{"formula": "Ge₃SiSn₄", "sg": "#156", "case": "neutral lithium interstitial, 32-atom cell, from the pure elements", "xc": "DFT-PBEsol", "defect formation enthalpy ΔH_f [eV]": -0.30}
{"formula": "Mo₃S₄Se₄Ta", "sg": "#156", "case": "neutral vacant selenium site (site 1 of 4), 36-atom cell, from the pure elements", "xc": "PET-OMat-S (machine-learned potential)", "remark": "doubtful: it includes the strain energy of another functional's geometry", "defect formation enthalpy ΔH_f [eV]": 2.74}
{"formula": "NaCdSb", "sg": "Pnma", "case": "neutral Cd vacancy, 24-atom cell, from the pure elements", "xc": "PET-OMat-S (machine-learned potential)", "defect formation enthalpy ΔH_f [eV]": 1.03}
{"formula": "MgO₆Zn₅", "sg": "#156", "case": "neutral vacant oxygen site (site 6 of 6), 36-atom cell, from the pure elements", "xc": "DFT-r2SCAN", "remark": "doubtful: it includes the strain energy of another functional's geometry", "defect formation enthalpy ΔH_f [eV]": 5.95}
{"formula": "ZrTaC2", "sg": "P4/mmm", "case": "neutral Ta vacancy, 32-atom cell, from the pure elements", "xc": "DFT-PBE", "defect formation enthalpy ΔH_f [eV]": 5.64}
{"formula": "SSeZn₂", "sg": "#156", "case": "neutral oxygen interstitial, 36-atom cell, from the pure elements", "xc": "MACE-MPA-0 (machine-learned potential)", "remark": "doubtful", "defect formation enthalpy ΔH_f [eV]": -0.31}
{"formula": "dialuminum triselenide", "sg": "#146", "case": "neutral selenium self-interstitial, 30-atom cell, Al-rich", "xc": "AM05", "remark": "doubtful: it includes the strain energy of another functional's geometry", "defect formation enthalpy ΔH_f [eV]": 1.95}
{"formula": "C₃HfNbTa", "sg": "#156", "case": "neutral antisite tantalum on the hafnium sublattice, 24-atom cell, from the pure elements", "xc": "DFT-r2SCAN", "defect formation enthalpy ΔH_f [eV]": 1.07}
{"formula": "GeSi₄", "sg": "#160", "case": "neutral vacant silicon site (site 7 of 8), 30-atom cell, Ge-rich", "xc": "MACE-MPA-0 (machine-learned potential)", "defect formation enthalpy ΔH_f [eV]": 2.72}
{"formula": "C₇Si", "sg": "#111", "case": "neutral vacant silicon site, under -1% of biaxial strain in the (001) plane, 32-atom cell, C-rich", "xc": "PET-OMat-S (machine-learned potential)", "defect formation enthalpy ΔH_f [eV]": 7.11}
{"formula": "alpha-sodium aluminum dioxide", "case": "neutral vacant aluminum site, under +1.2% of biaxial strain in the (0001) plane (on the ordered crystal's own axes), 28-atom cell, from the pure elements", "xc": "PBE+D3(BJ)", "remark": "doubtful: it includes the strain energy of another functional's geometry", "defect formation enthalpy ΔH_f [eV]": 11.53}
{"formula": "CrHfN₃Nb", "sg": "#156", "case": "neutral vacant nitrogen site (next to 3 Cr), 24-atom cell, from the pure elements", "xc": "PET-OMat-S (machine-learned potential)", "defect formation enthalpy ΔH_f [eV]": 1.15}
{"formula": "GePt₂SiTi₂", "sg": "#115", "case": "neutral antisite platinum on the germanium sublattice, under -0.75% of biaxial strain in the (001) plane, 48-atom cell, from the pure elements", "xc": "DFT-r2SCAN", "remark": "doubtful: it includes the strain energy of another functional's geometry", "defect formation enthalpy ΔH_f [eV]": 2.45}
{"formula": "Cu₂S₂Sr", "sg": "#139", "case": "neutral antisite sulfur on the copper sublattice, 45-atom cell, from the pure elements", "xc": "DFT-PBEsol", "defect formation enthalpy ΔH_f [eV]": 1.80}
{"formula": "Ge₅Si", "sg": "#44", "case": "neutral antisite silicon on the germanium sublattice (next to 2 Ge and 2 Si), under -0.75% of biaxial strain in the (001) plane, 54-atom cell, Ge-rich", "xc": "DFT (LDA)", "remark": "doubtful: it includes the strain energy of another functional's geometry", "defect formation enthalpy ΔH_f [eV]": -0.03}
{"formula": "WS3", "sg": "Imma", "case": "neutral Li interstitial, 32-atom cell, S-rich", "xc": "RPBE", "remark": "doubtful: it includes the strain energy of another functional's geometry", "defect formation enthalpy ΔH_f [eV]": -1.54}